Computed values

According to DFT-r2SCAN, MgMnSc4S8 (space group R3m) has a critical temperature for antiferromagnetic order of 17 K, a mean-field critical temperature of 26 K, a Curie–Weiss temperature of -35 K, a bandwidth of spin-wave excitations of 3.2 meV, a maximum spin-wave velocity of 2.9 km/s and a minimum spin-wave velocity of 1.1 km/s.
According to DFT-r2SCAN, Ag3Ga (space group Imm2) has a reflectance trough wavelength of 570 nm and a reflectance at the dip minimum of 74 %.
According to DFT-r2SCAN, HoCu4Al8 (space group I4/mmm) has a bulk modulus B of 115 GPa.
According to DFT-r2SCAN, Sr4PtAu3 (space group Pmm2) has a mean atomic volume of 29 A^3/atom.
According to DFT-r2SCAN, Y4AgC2 (space group Cmcm) has a ΔE_f of -0.3 eV/atom.
According to DFT-r2SCAN, CaNiRuSi2 (space group I-4m2) has a Ni–Si nearest-neighbor distance of 2.34 Å, a Ru–Si nearest-neighbor distance of 2.34 Å and a Ca–Si nearest-neighbor distance of 3.09 Å.
At the r²SCAN+U level, SrLaMnTaO6 (space group Pc) shows a shear elastic modulus of 65.7 GPa, a tensile modulus of 172 GPa, a Poisson's ratio of 0.31, a ρ of 6.99 g cm⁻³, an inverse volume compressibility of 149 GPa and an A^U of 0.14.
At the DFT-r2SCAN level, Cu3AsS4 (space group I-42m) shows a Cu 3d partial density of states at the Fermi level per eV per Cu atom of 0.033, an As 4s partial density of states at the Fermi level per eV per As atom of 0.014, an As 4p partial density of states at the Fermi level per eV per As atom of 0.002 and a S 3p partial density of states at the Fermi level per eV per S atom of 0.034.